DFT results

copper cobalt sulfide (CuCoS2), slab model of the (11-20) surface, roughly 12 angstroms thick, using the ordered phase's crystallographic axes by HSEsol -> theoretical smallest direct gap 1.422 eV
Zr-Au-In compound ZrAuIn (P6_3mc), W incorporated on the Zr sublattice, site fraction 1/12 by HSE (remark: doubtful: it includes the strain energy of another functional's geometry) -> substitution energy 3.9 eV
Pr2O2S (P-3m1) by MVS -> net moment 0.8 μB per atom
Sr2GeO4 (P21/m), (010) surface, 14.6 Å film by r²SCAN -> electron affinity 2.1 eV
Pb3Sn2HgTe6 (P-1), Bi substituting for Te (next to 3 Pb and 3 Sn), 1 in 18 by HSE -> density of states within about 0.4 eV of the Fermi level 0.236 states/eV per atom
Ta-Mo compound Ta7Mo (R-3m) by SOGGA -> density of states within about 0.2 eV of the Fermi level 1.129 states/eV per atom
Heusler TiCo2Al (Fm-3m), (110) surface, 8.1 Å film by SevenNet-l3i5 (machine-learned potential) -> surface energy 1.9 J/m²
Ti-Pt compound Ti2Pt3 (Cmcm), (001)-oriented surface, d_slab = 4.6 Å by r²SCAN -> density of states within about 0.2 eV of the Fermi level 0.712 states/eV per atom
Al4PAsSb2 (Amm2) by GGA-PBEsol -> hole mass (harmonic mean over directions) 0.211 m_e, shear modulus (Hill average) 34.33 GPa, Young's modulus (Hill average) 87.46 GPa, Poisson's ratio (Hill average) 0.274, Vickers hardness (empirical estimate) 5.184 GPa, longitudinal speed of sound in a polycrystal 5.416 km/s
Pb2CdSeTe2 (P-3m1), neutral Te-site vacancy, 24-atom supercell, elemental reference states by MS-B86bl (remark: doubtful: it includes the strain energy of another functional's geometry) -> defect formation energy 1.8 eV
lanthanum aluminum iodide (La3Al2I2) (P-1), neutral Al-site vacancy (9-fold site), 28 atoms per supercell by GGA-PBEsol -> density of states within about 0.4 eV of the Fermi level 0.768 states/eV per atom
Ti-V-Ga compound Ti5VGa6 (Immm), (001)-oriented surface, d_slab = 17.5 Å by HSE -> theoretical band gap 0.0 eV